Computed values

r2SCAN+U shifted to the HSE06 gap run on UGeO4 (I41/amd) finished: onset of direct absorption at 1 per μm = 3.32 eV, computed onset above band gap = 0.25 eV, onset of direct absorption at 10 per μm = 5.58 eV, direct absorption at 589 nm = 0.00 per μm, efficiency of an ideal solar cell 0.5 μm thick by direct absorption = 2.0 %
r2SCAN+U shifted to the HSE06 gap run on Li4NiTiO6 (C2) finished: onset of direct absorption at 1 per μm = 3.42 eV, computed onset above band gap = 0.31 eV, onset of direct absorption at 10 per μm = 3.49 eV, direct absorption at 589 nm = 0.00 per μm, efficiency of an ideal solar cell 0.5 μm thick by direct absorption = 1.4 %
r2SCAN shifted to the HSE06 gap run on strontium oxide (SrO) (P63/mmc) finished: onset of direct absorption at 1 per μm = 4.60 eV, computed onset above band gap = 0.08 eV, onset of direct absorption at 10 per μm = 4.94 eV, direct absorption at 589 nm = 0.00 per μm, efficiency of an ideal solar cell 0.5 μm thick by direct absorption = 0.0 %
r2SCAN shifted to the HSE06 gap run on AgPN2 (I-42d) finished: onset of direct absorption at 1 per μm = 4.39 eV, computed onset above band gap = 1.03 eV, onset of direct absorption at 10 per μm = 5.01 eV, direct absorption at 589 nm = 0.00 per μm, efficiency of an ideal solar cell 0.5 μm thick by direct absorption = 0.0 %
r2SCAN shifted to the HSE06 gap run on Rb2ZrF6 (P-3m1) finished: onset of direct absorption at 1 per μm = 9.26 eV, computed onset above band gap = 0.12 eV, onset of direct absorption at 10 per μm = 9.34 eV, direct absorption at 589 nm = 0.00 per μm, efficiency of an ideal solar cell 0.5 μm thick by direct absorption = 0.0 %
r2SCAN+rVV10 shifted to the HSE06 gap run on RbBe2NpCl8 (R-3) finished: onset of direct absorption at 1 per μm = 5.14 eV, computed onset above band gap = 1.26 eV, onset of direct absorption at 10 per μm = 5.27 eV, direct absorption at 589 nm = 0.00 per μm, efficiency of an ideal solar cell 0.5 μm thick by direct absorption = 0.0 %
r2SCAN+U+rVV10 shifted to the HSE06 gap run on CoPdCl4 (C2/c) finished: onset of direct absorption at 1 per μm = 3.10 eV, computed onset above band gap = 0.30 eV, onset of direct absorption at 10 per μm = 4.24 eV, direct absorption at 589 nm = 0.00 per μm, efficiency of an ideal solar cell 0.5 μm thick by direct absorption = 4.0 %
r2SCAN+U shifted to the HSE06 gap run on CaNiSi2O6 clinopyroxene finished: onset of direct absorption at 1 per μm = 6.06 eV, computed onset above band gap = 0.08 eV, onset of direct absorption at 10 per μm = 6.41 eV, direct absorption at 589 nm = 0.00 per μm, efficiency of an ideal solar cell 0.5 μm thick by direct absorption = 0.0 %
r2SCAN shifted to the HSE06 gap run on lead zirconate (PbZrO3) (Pba2) finished: onset of direct absorption at 1 per μm = 4.12 eV, computed onset above band gap = 0.02 eV, onset of direct absorption at 10 per μm = 4.77 eV, direct absorption at 589 nm = 0.00 per μm, efficiency of an ideal solar cell 0.5 μm thick by direct absorption = 0.0 %
r2SCAN shifted to the HSE06 gap run on CsGdCdO3 (Cmcm) finished: onset of direct absorption at 1 per μm = 3.81 eV, computed onset above band gap = 0.29 eV, onset of direct absorption at 10 per μm = 4.74 eV, direct absorption at 589 nm = 0.00 per μm, efficiency of an ideal solar cell 0.5 μm thick by direct absorption = 0.3 %
r2SCAN shifted to the HSE06 gap run on Gd3CmZr4O14 (R-3m) finished: onset of direct absorption at 1 per μm = 4.81 eV, computed onset above band gap = 0.64 eV, onset of direct absorption at 10 per μm = 5.94 eV, direct absorption at 589 nm = 0.00 per μm, efficiency of an ideal solar cell 0.5 μm thick by direct absorption = 0.0 %
r2SCAN shifted to the HSE06 gap + spin-orbit coupling run on Pb2BrF3 (C2/m) finished: onset of direct absorption at 1 per μm = 4.29 eV, computed onset above band gap = 0.04 eV, onset of direct absorption at 10 per μm = 4.53 eV, direct absorption at 589 nm = 0.00 per μm, efficiency of an ideal solar cell 0.5 μm thick by direct absorption = 0.0 %
r2SCAN shifted to the HSE06 gap run on YAg(SO4)2 (R-3) finished: onset of direct absorption at 1 per μm = 6.24 eV, computed onset above band gap = 0.57 eV, onset of direct absorption at 10 per μm = 7.64 eV, direct absorption at 589 nm = 0.00 per μm, efficiency of an ideal solar cell 0.5 μm thick by direct absorption = 0.0 %
r2SCAN+U shifted to the HSE06 gap run on ZnSnVF6 (P-31c) finished: onset of direct absorption at 1 per μm = 3.12 eV, computed onset above band gap = 0.42 eV, onset of direct absorption at 10 per μm = 5.48 eV, direct absorption at 589 nm = 0.00 per μm, efficiency of an ideal solar cell 0.5 μm thick by direct absorption = 3.1 %
r2SCAN shifted to the HSE06 gap run on Tm4(Te4O10)(SO4)4 (P-1) (remark: 4f levels left out) finished: onset of direct absorption at 1 per μm = 5.30 eV, computed onset above band gap = 0.11 eV, onset of direct absorption at 10 per μm = 5.45 eV, direct absorption at 589 nm = 0.00 per μm, efficiency of an ideal solar cell 0.5 μm thick by direct absorption = 0.0 %
r2SCAN shifted to the HSE06 gap run on Sn2(PO4)2(SO4) (Cc) finished: onset of direct absorption at 1 per μm = 6.08 eV, computed onset above band gap = 0.79 eV, onset of direct absorption at 10 per μm = 6.64 eV, direct absorption at 589 nm = 0.00 per μm, efficiency of an ideal solar cell 0.5 μm thick by direct absorption = 0.0 %
r2SCAN shifted to the HSE06 gap run on BiMg2VO6 (Pnma) finished: onset of direct absorption at 1 per μm = 4.67 eV, computed onset above band gap = 0.06 eV, onset of direct absorption at 10 per μm = 4.79 eV, direct absorption at 589 nm = 0.00 per μm, efficiency of an ideal solar cell 0.5 μm thick by direct absorption = 0.0 %
r2SCAN shifted to the HSE06 gap run on LiNd3SiS7 (P63) (remark: 4f levels left out) finished: onset of direct absorption at 1 per μm = 3.30 eV, computed onset above band gap = 0.55 eV, onset of direct absorption at 10 per μm = 3.67 eV, direct absorption at 589 nm = 0.00 per μm, efficiency of an ideal solar cell 0.5 μm thick by direct absorption = 3.2 %
r2SCAN shifted to the HSE06 gap run on Ba2YInO5 (Cmc21) finished: onset of direct absorption at 1 per μm = 4.24 eV, computed onset above band gap = 0.20 eV, onset of direct absorption at 10 per μm = 5.14 eV, direct absorption at 589 nm = 0.00 per μm, efficiency of an ideal solar cell 0.5 μm thick by direct absorption = 0.0 %
r2SCAN+U+rVV10 shifted to the HSE06 gap run on CrCl3·6H2O (C2/c) finished: onset of direct absorption at 1 per μm = 5.15 eV, computed onset above band gap = 0.59 eV, onset of direct absorption at 10 per μm = 5.92 eV, direct absorption at 589 nm = 0.00 per μm, efficiency of an ideal solar cell 0.5 μm thick by direct absorption = 0.0 %
r2SCAN shifted to the HSE06 gap run on CsLiThO3 (Cmcm) finished: onset of direct absorption at 1 per μm = 5.81 eV, computed onset above band gap = 0.50 eV, onset of direct absorption at 10 per μm = 6.41 eV, direct absorption at 589 nm = 0.00 per μm, efficiency of an ideal solar cell 0.5 μm thick by direct absorption = 0.0 %
r2SCAN shifted to the HSE06 gap run on LiLaNp2O8 (Cmmm) finished: onset of direct absorption at 1 per μm = 4.02 eV, computed onset above band gap = 0.66 eV, onset of direct absorption at 10 per μm = 4.36 eV, direct absorption at 589 nm = 0.00 per μm, efficiency of an ideal solar cell 0.5 μm thick by direct absorption = 0.3 %
r2SCAN+rVV10 shifted to the HSE06 gap run on Cs4RbCl5 (I4/mmm) finished: onset of direct absorption at 1 per μm = 6.29 eV, computed onset above band gap = 0.08 eV, onset of direct absorption at 10 per μm = 6.76 eV, direct absorption at 589 nm = 0.00 per μm, efficiency of an ideal solar cell 0.5 μm thick by direct absorption = 0.0 %
r2SCAN shifted to the HSE06 gap run on LiSr2ReN4 (P21/m) finished: onset of direct absorption at 1 per μm = 3.27 eV, computed onset above band gap = 0.41 eV, onset of direct absorption at 10 per μm = 3.97 eV, direct absorption at 589 nm = 0.00 per μm, efficiency of an ideal solar cell 0.5 μm thick by direct absorption = 2.4 %
r2SCAN+rVV10 shifted to the HSE06 gap run on CsTlGeS3 (P-1) finished: onset of direct absorption at 1 per μm = 3.03 eV, computed onset above band gap = 0.38 eV, onset of direct absorption at 10 per μm = 3.27 eV, direct absorption at 589 nm = 0.00 per μm, efficiency of an ideal solar cell 0.5 μm thick by direct absorption = 3.8 %
r2SCAN+rVV10 shifted to the HSE06 gap run on Cs2Na3Cl5 (Immm) finished: onset of direct absorption at 1 per μm = 5.91 eV, computed onset above band gap = 0.13 eV, onset of direct absorption at 10 per μm = 6.99 eV, direct absorption at 589 nm = 0.00 per μm, efficiency of an ideal solar cell 0.5 μm thick by direct absorption = 0.0 %
r2SCAN+rVV10 shifted to the HSE06 gap run on C18H26N4NiO4 (P-1) finished: onset of direct absorption at 1 per μm = 4.92 eV, computed onset above band gap = 0.45 eV, onset of direct absorption at 10 per μm = 4.98 eV, direct absorption at 589 nm = 0.00 per μm, efficiency of an ideal solar cell 0.5 μm thick by direct absorption = 0.0 %
r2SCAN+rVV10 shifted to the HSE06 gap run on FrEuBr3 (Cmcm) finished: onset of direct absorption at 1 per μm = 3.20 eV, computed onset above band gap = 0.05 eV, onset of direct absorption at 10 per μm = 7.55 eV, direct absorption at 589 nm = 0.00 per μm, efficiency of an ideal solar cell 0.5 μm thick by direct absorption = 2.8 %
r2SCAN+U+rVV10 shifted to the HSE06 gap run on TlBiVI6 (P312) finished: onset of direct absorption at 1 per μm = 2.84 eV, computed onset above band gap = 0.08 eV, onset of direct absorption at 10 per μm = 3.52 eV, direct absorption at 589 nm = 0.00 per μm, efficiency of an ideal solar cell 0.5 μm thick by direct absorption = 6.5 %
r2SCAN shifted to the HSE06 gap run on lithium sulfate (Li2SO4) (Cmcm) finished: onset of direct absorption at 1 per μm = 9.36 eV, computed onset above band gap = 1.05 eV, onset of direct absorption at 10 per μm = 10.10 eV, direct absorption at 589 nm = 0.00 per μm, efficiency of an ideal solar cell 0.5 μm thick by direct absorption = 0.0 %
r2SCAN+rVV10 shifted to the HSE06 gap run on NaHgAlCl6 (C2) finished: onset of direct absorption at 1 per μm = 5.18 eV, computed onset above band gap = 0.33 eV, onset of direct absorption at 10 per μm = 6.13 eV, direct absorption at 589 nm = 0.00 per μm, efficiency of an ideal solar cell 0.5 μm thick by direct absorption = 0.0 %
r2SCAN shifted to the HSE06 gap run on RbY(SO4)2 (P2/c) finished: onset of direct absorption at 1 per μm = 7.93 eV, computed onset above band gap = 0.08 eV, onset of direct absorption at 10 per μm = 8.00 eV, direct absorption at 589 nm = 0.00 per μm, efficiency of an ideal solar cell 0.5 μm thick by direct absorption = 0.0 %